First-principles data

crystal & symmetry & functional & volume per atom [A^3/atom] \\
\hline
CdSnS$_{2}$ & P-6m2 & optB88-vdW & 32 \\